First-principles data

C₁₁H₆ClO₃P in P1̄, #2, at 4.5 GPa; PBE0; calculated energy gap: 3.7 eV
nickel oxide NiO in R3̄m, #166, +1.5% uniaxial strain along [1-100]; hybrid DFT (HSE06) (remark: doubtful); electron effective mass: 0.98 m₀